Calculations on a Mg_{Zn} center in CaZn₂As₂ in P-3m1 (site fraction 1/12) with DFT (PBE) yield a substitutional energy of -0.72 eV.
Calculations on a Mg_{Al} center in Al₄Sb₂AsP in P-42m (site fraction 1/16) with DFT (PBE) (remark: doubtful) yield a substitutional energy of 0.26 eV.
With PET-OMat-S (machine-learned potential), we obtain for a Zr_{Ti} center in TiCoAgAl in P4mm (doped at 1 in 8, biaxially strained by -3.6% in the (001) plane) a substitutional energy of 0.29 eV.
Calculations on a Si_{Ga} center (site 1 of 2) in InGa₂Al₃As₆ in Pm (site fraction 1/4) with vdW-DF-cx (remark: doubtful: it includes the strain energy of another functional's geometry) yield a substitutional energy of 1.40 eV.
With DFT-LDA, we obtain for a F_{O} center (site 3 of 6) in Pb₃ZrTi₂O₉ in Cm (site fraction 1/18) a substitutional energy of -0.10 eV.
With MACE-MPA-0 (machine-learned potential), we obtain for an Al_{Ge} center (site 3 of 3) in ordered Ge₀.₃₇₅Si₀.₆₂₅ in P3m1 (site fraction 1/12) a substitutional energy of 0.35 eV.
With DFT (PBEsol), we obtain for a Pt_{Ag} center in fcc Ag (site fraction 1/27) (remark: doubtful) a substitutional energy of -0.21 eV.
Calculations on a Pb_{Bi} center (site 2 of 2) in Bi₂O₂BrCl in Imma (site fraction 1/8) with DFT-LDA (remark: doubtful: it includes the strain energy of another functional's geometry) yield a substitutional energy of 1.11 eV.
With SevenNet-l3i5 (machine-learned potential), we obtain for a F_{O} center (site 3 of 3) in ordered Sn₀.₇₅Ge₀.₂₅O₂ in Immm (site fraction 1/16) a substitutional energy of -0.21 eV.
Calculations on a Hg_{Na} center in NaI in I4/mmm (doped at 1 in 16, biaxially strained by -1.2% in the (001) plane) with DFT (PBE) (remark: doubtful: it includes the strain energy of another functional's geometry) yield a substitutional energy of 2.88 eV.
Calculations on In substituting for Mg (8-fold site) in Li4Mg3Cd in R-3m (1 in 12) with MACE-MPA-0 (machine-learned potential) yield a substitutional energy of -0.71 eV.
With PET-OMat-S+D3(BJ) (machine-learned potential), we obtain for a Sn_{Ga} center in GaAlO₃ in R3c (site fraction 1/8) a substitutional energy of 2.23 eV.
Calculations on a Hg_{Mg} center (site 3 of 3) in ordered MgSe₀.₄Te₀.₆ in C2/m (site fraction 1/15) with DFT-LDA yield a substitutional energy of 2.32 eV.
Calculations on a Bi_{Se} center (site 1 of 3) in NbWSSe₃ in P3m1 (site fraction 1/12) with PBE+D3(BJ) yield a substitutional energy of 1.46 eV.
With DFT (PBEsol), we obtain for a Mg_{Bi} center (site 2 of 3) in a sheet of Bi₃SbTe₆ (site fraction 1/6) a substitutional energy of -0.48 eV.
Calculations on N substituting for H in AcH2 in Fm-3m (1 in 32) with AM05 (remark: doubtful: it includes the strain energy of another functional's geometry) yield a substitutional energy of -0.84 eV.